DFT results

| formula | symmetry | case | functional | remark | result |
|---|---|---|---|---|---|
| Ru substituting for Ni at the Σ3 (112)[1-10] symmetric tilt grain boundary in CsCl-type NiAl | - | areal solute density 1.24 atoms/nm² | PBEsol + Landauer transport | the same calculation in r2SCAN missed its lab check on pure metals' clean boundaries; may not be converged | specific resistance added to the clean boundary's 0.097 fΩ m²; specific resistance 0.378 fΩ m²; mean electron reflection probability 28.4 %; Landauer conductance per area 0.7522 ×10¹⁵ S/m² |
| P substituting for Ni at the coincidence interface of NiAl(110) with Ru(0001) | - | one solute atom per 0.93 nm², matched at 8:15 surface cells, rotated by 30°, Ru strained by -0.2% and -2.2% | RPBE | not checked against measurements; an idealized interface, with no sites tried inside the Ru | segregation energy from a substitutional site in bulk NiAl (negative if bound) (most stable site) -2.03 eV |
| L11 PtCu | R-3m | - | RPBE + Boltzmann transport with electron-phonon scattering | the same calculation in r2SCAN missed its lab check | phonon-limited resistivity at 295 K (along a) 3.23 μΩ cm; phonon-limited resistivity at 295 K (along c) 4.97 μΩ cm; phonon-limited resistivity at 295 K (from the conductivity's mean over directions) 3.65 μΩ cm; electron mean free path at 295 K, as ρλ over the phonon-limited resistivity 24.6 nm |
| gaseous LaI2(OH) | - | name: hydroxodiiodolanthanum | ωB97X-D3(BJ) | - | La-I distance (center to ligand) 2.939 Å; La-O distance 2.134 Å; I-La-I angle 121 degrees; I-La-O angle 118 degrees |
| bcc-Mo Σ19 (116)[1-10] symmetric tilt grain boundary containing S | - | at interstitial sites, 3.27 atoms nm⁻² of solute | PBEsol + Landauer transport | the same calculation in r2SCAN missed its lab check on pure metals' clean boundaries; the solute changed the boundary's structure; may not be converged | specific resistance added to the clean boundary's 0.323 fΩ m²; specific resistance 1.14 fΩ m²; mean electron reflection probability 59.3 %; Landauer conductance per area 0.5189 ×10¹⁵ S/m² |
| gaseous Mo(C2H4)(CO)2 | - | name: dicarbonyl(ethylene)molybdenum | ωB97X-D3(BJ) | - | zero-point energy 1.916 eV |
| splitting of chemisorbed CH2CHCH2 into adsorbed CH2CCH2 and a hydrogen adatom on Si-terminated NiSi2(111) | - | - | RPBE//rev-vdW-DF2 | - | activation barrier from the adsorbed reactant 1.42 eV |
| alpha-Al2O3 | - | nickel in an interstitial position (Ni_i) | hybrid DFT (HSE06) | a lower state may be missing; this method missed its lab check on levels | zero phonon line (hole capture at charge +1) 4.51 eV; relaxation energy (hole capture at charge +1) 1.53 eV; mean phonon energy (hole capture at charge +1) 84 meV; lower bound on the Huang Rhys factor (hole capture at charge +1) 18.3; classical barrier to nonradiative capture (hole capture at charge +1) 1.44 eV; emission peak if radiative (hole capture at charge +1) 2.97 eV |
| reactant complex of the gas-phase ligand exchange NiCp2 + AlCl3 → NiCpCl + AlCpCl2 | - | multiplicity = 3 | r2SCAN-D4//ωB97X-D3(BJ) | not checked against measurements | enthalpy at 298 K relative to the separated reactants -38.2 kJ/mol |
| aqueous cleavage of the Si-H bond of SiH-H on an edge of a ten-atom cage cut from silicon and capped with H, as on a (100) face (a cluster model of silicon) by OH⁻ | - | explicit solvation by 3 further H2O, 1 mol dm⁻³ etchant, by an associative mechanism | B3LYP-D4/C-PCM | this method missed its lab check | Gibbs energy rise at 25 °C (between the two points that set ωB97M-V's barrier) 94.3 kJ/mol |
| rutile TiO2 | P42/mnm | Cu on Ti's site | DD-RSH-CAM | this method missed its lab check on levels | emission width at 300 K (electron capture at charge -1) 0.71 eV |
| clean (0001) surface of ruthenium in comparison with amorphous Ta2O5 bearing 4.7 OH per square nanometer | - | initial uptake of (benzene)(1,3-cyclohexadiene)ruthenium with no inhibitor, partial pressure of the precursor: 10 Pa | transition-state theory on r2SCAN+rVV10 (no better than guessing on published processes) | this method missed its lab check on sticking probabilities; first steps on ideal surfaces, not a film's selectivity; one patch of a glass that a learned potential made; the limits are for a further step that takes 1 s or no time; the slab has a lower form; this approach missed its lab check on selectivity; uptake on Ru(0001) may be too high; uptake on Ta2O5 may be too low | lower limit of log10 of the uptake rate on Ru(0001) over that on Ta2O5 (150 °C) 0.0; lower limit of log10 of the uptake rate on Ru(0001) over that on Ta2O5 (250 °C) 0.2; lower limit of log10 of the uptake rate on Ru(0001) over that on Ta2O5 (350 °C) 0.7; upper limit of log10 of the uptake rate on Ru(0001) over that on Ta2O5 (150 °C) 10.8; upper limit of log10 of the uptake rate on Ru(0001) over that on Ta2O5 (250 °C) 12.4; upper limit of log10 of the uptake rate on Ru(0001) over that on Ta2O5 (350 °C) 13.4 |
| Ni2Si | Pnma, orthorhombic | vacant nickel site (Va_Ni), Ni 4c site with nearest-neighbor Si at 2.32 Å | RPBE + defect scattering theory | not checked against measurements | residual resistivity in the dilute limit (averaged over directions) 9.86 μΩ cm per at.% |
| CH2CCCHCHC adsorbed on the Ni/Si termination of NiSi(111) | - | - | RPBE//rev-vdW-DF2 | the same calculation in rev-vdW-DF2 missed its lab check | formation energy (against CH4(g) and H2(g)) 9.03 eV |
| single F-for-O substitution in an amorphous oxide with cation composition In:Ga:Zn = 2:1:2 | - | host O site with Zn/Ga/In/In neighbours originally at 1.88/2.07/2.16/2.34 Å, EF at CB minimum, w.r.t. ½F2 and ½O2 | DD-PBE0 | a learned potential made the glass; not checked against measurements; one site in one model | formation energy (charge +1) -0.72 eV; formation energy (charge -1) -0.29 eV |
| α-cristobalite SiO2(101) surface with 4.9 single silanol groups per nm² | - | band of the bend of OH bonded to Si (mixed with the Si-O stretch of OH bonded to Si; 3 modes per cell) at the reacting site after the step O-H* + HfCl4 → O-HfCl3* + HCl, in-plane cell area of 1.6 nm² | r2SCAN+rVV10 | the product may have lower forms; less sure, as it couples to atoms that were held | share of the named motion in the band 69 % |
| gaseous TeH(SiH3)⁺ | - | doublet, cation of: hydrido(silyl)tellurium | ωB97X-D3(BJ) | - | Te-H distance (center to ligand) 1.655 Å; Te-Si distance 2.570 Å; H-Te-Si angle 92 degrees |
| dissociation of adsorbed NO into adsorbed N and O on the Al-terminated γ-TiAl(110) surface | - | - | optB88-vdW//rev-vdW-DF2 | not checked against measurements | reaction energy (each species adsorbed separately) -3.78 eV |
| ionizing collision of an electron with a free MoOBr4 molecule producing MoBr4 + O⁺ + 2e | - | - | ωB97M-V//ωB97X-D3(BJ) | not checked against measurements | thermochemical threshold energy at 0 K 18.02 eV |
| TaN | Fm-3m, cubic | under (001)[110] shear, all other stress components relaxed | DFT (r2SCAN) | in r2SCAN the structure is unstable, or nearly so, even before it's strained | distance between the Ta-N neighbours that the load stretches most (at 0% shear strain) 2.198 Å; distance between the Ta-N neighbours that the load stretches most (at 1.4% shear strain) 2.198 Å; distance between the Ta-N neighbours that the load stretches most (at 3.5% shear strain) 2.199 Å; distance between the Ta-N neighbours that the load stretches most (at 7% shear strain) 2.204 Å; distance between the Ta-N neighbours that the load stretches most (at 10.5% shear strain) 2.213 Å; distance between the Ta-N neighbours that the load stretches most (at 14% shear strain) 2.224 Å |
| a-In-Ga-O (cation ratio In:Ga = 3:1) | - | Ga atom (bonded to 4 O; 3.79 Å from the defect) at an O vacancy holding one H (charge -1; as H on metal; the missing O was bonded to 3 In and 1 Ga; nearest metals Ga at 1.6 Å, In at 2.3 Å, In at 2.6 Å, In at 3.0 Å and In at 3.6 Å) | LAK on r2SCAN geometries | such values missed their lab check; a learned potential made the glass; it may ionize in a larger cell; metals trap two of the electrons, and in HSE06 such forms are almost never as stable as charge +1 | quadrupole coupling C_Q of ⁷¹Ga -10.1 MHz |
| monoclinic ZrO2 | - | aluminum-on-zirconium substitution (Al_Zr), spin-polarized, total moment 1 μB at charge state 0 and 0 μB at charge state -1 | DD-r2SCAN | the same atoms are lower as another defect | transition level above valence band (0/-1) 1.39 eV; transition level below conduction band (0/-1) 4.62 eV |
| Si(111), with one F on each top Si atom | - | etch step (*Si)3Si• + CF3I(g) → (*Si)3SiI + CF3(g) (the dangling bond taking I from CF3I), 1.15 nm² cell | HSE06-D3(BJ)//r2SCAN+rVV10 with a ωB97M-V cluster correction | not checked against measurements | adsorption energy before reaction (negative if bound) -0.38 eV; reaction energy (from the separated reactants to the separated products) -0.66 eV; reaction energy (from the separated reactants to the adsorbed products, before desorption) -0.77 eV; desorption energy of the gaseous product 0.12 eV |
| polar Pca2₁ phase of Hf0.5Zr0.5O2 with 6.25 cat.% La and compensating vacancies on 1.56% of O sites | - | biaxially strained (-1%) (111) film, one Hf15Zr15La2O63 special quasi-random supercell, monodomain state, direction 1 the long axis and direction 3 the polar axis, with P measured from fluorite | DFT (LDA) | not checked against measurements | elastic constant C44 88 GPa; elastic constant C55 87 GPa; elastic constant C66 120 GPa |
| a-In-Ga-O (cation ratio In:Ga = 1:5) | - | O atom (bonded to 1 In and 3 Ga; 2.79 Å from the defect) at an O vacancy (charge 0; the missing O was bonded to 2 In and 2 Ga; nearest metals In at 2.0 Å, In at 2.0 Å, Ga at 2.1 Å, Ga at 2.5 Å and Ga at 3.1 Å) | HSE06 on r2SCAN geometries | such values missed their lab check; a learned potential made the glass; the sign means little, as η is near 1 | quadrupole coupling C_Q of ¹⁷O 2.35 MHz |
| amorphous SiO2 with one OH group to six Si (modelled as Si36O75H6) | - | reaction Si-O + HCl → Si-Cl + H-O of one molecule with one Si-O bond, at one 1.61 Å bond picked for a low product, with the attacked Si bonded to 4 O, and the leaving O to 2 Si at an angle of 141° to the bond | r2SCAN on r2SCAN+rVV10 geometries | the same calculation in r2SCAN+rVV10 missed its lab check on reaction energies; the glass is a bond-switching model | reaction energy (from the free gas and the empty glass, negative if favourable) 0.03 eV |
| 4H-SiC | - | oxygen in an interstitial position next to carbon on the silicon site (O_i–C_Si), 4H polytype, charge 0, on the Si site with 4 C at 1.88 to 1.89 Å and the C site with 4 Si at 1.88 to 1.90 Å, atom: Si with 1 O at 1.61 Å and 3 C at 1.84 to 1.85 Å, 1.6 Å from the defect | r2SCAN ΔSCF | such values missed their lab check; the frozen core may make Si's shifts 10 to 20% too large | core-level Si 2p binding-energy shift (relative to the same site in the perfect crystal) 0.25 eV; core-level Si 2p binding-energy shift (relative to the mean over Si's sites in the perfect crystal) 0.27 eV; initial-state part of the Si 2p shift (relative to the same site in the perfect crystal) 0.09 eV; final-state (screening) part of the Si 2p shift (relative to the same site in the perfect crystal) 0.16 eV |
| LiF (100) surface | - | reaction Li* + F* + HNMe2(g) → Li vacancy + Li(NMe2)(g) + HF(g) at a top Li atom (originally bonded to 5 F), surface area of 1.18 nm² per cell | rev-vdW-DF2//r2SCAN+rVV10 | r2SCAN+rVV10 missed its lab check on which materials etch | overall reaction energy per atom removed 5.46 eV |
| pristine Cu(111) | - | reaction SiMe2(nOct)(NMe2) → C12H28NSi* + H* (by C-H scission; SiMe2(nOct)(NMe2) = (dimethylamino)dimethyl(octyl)silane), A = 1.48 nm² per cell | RPBE//r2SCAN+rVV10 | r2SCAN+rVV10 missed its lab check on barriers; crowded by its periodic images | activation barrier (from the adsorbed state) 1.54 eV; transition-state energy (relative to the separated reactants) 2.84 eV |
| bare monoclinic WO3(001) | - | ordered monolayer of the thiol C2H6S (R-SH → RS* + H*, R = ethyl, H* on a surface anion), 3.69 molecules per nm², 2 per cell | rev-vdW-DF2 | this kind of calculation missed its lab check; protons moved, so the layer isn't quite the equation's product | monolayer thickness (from the uncoated surface's top atom to the molecules', not counting H) 2.4 Å |
| CsCl-type AgLi | Pm-3m, cubic | no grain boundaries, completely diffuse surface scattering, orientation average | PBEsol + a Boltzmann size-effect model | not checked against measurements; its bulk resistivity comes from a calculation that missed its lab check | square-wire resistivity at 295 K (5 nm wide) 26.4 μΩ cm; square-wire resistivity at 295 K (10 nm wide) 16.8 μΩ cm; square-wire resistivity at 295 K (20 nm wide) 11.9 μΩ cm; square-wire resistivity at 295 K (50 nm wide) 8.92 μΩ cm |
| β-Si3N4(0001) with 6.0 NH2 and 6.0 NH per nm² | - | C atom (bonded to H and 2 C; one of 3 alike) of intact adsorbed MgCp2, coverage 0.67 per nm² | HSE06 ΔSCF on r2SCAN+rVV10 geometries | not checked against measurements; partly dissociated, with a bond stretched by over 18% | core-level C 1s binding-energy shift (relative to C bonded to H, 2 C and Mg in gaseous MgCp2) -2.45 eV |